Task: estimate the transition-state theory on HSE06-D3(BJ)//r2SCAN+rVV10 result for the reaction O-H* + Ru(cymene)(chd) → O-Ru(cymene)(chd·H)* (Ru(cymene)(chd) = (1,3-cyclohexadiene)(p-cymene)ruthenium) at a full inhibitor layer of (dimethylamino)trimethylsilane (bound by SiMe3(NMe2) + H* → SiC3H9* + C2H7N; 2.8 per nm²), less one molecule per cell, on amorphous SiO2 surface with an OH density of 4.1 nm⁻² (cell footprint 1.45 nm², gas pressure set to 10 Pa) (remark: not checked against measurements; an unconfirmed saddle; one patch of a glass that a learned potential made; the slab has a lower form; with estimated vibrations).
Answer: Arrhenius activation energy of the reaction from the adsorbed state (250 °C) 1.39 eV, log10 of the rate constant of the reaction from the adsorbed state in s⁻¹ (250 °C) -1.4, log10 of the reverse rate constant in s⁻¹ (250 °C) 9.9 and log10 of the forward rate per site in s⁻¹, ignoring the reverse reaction (250 °C) -8.1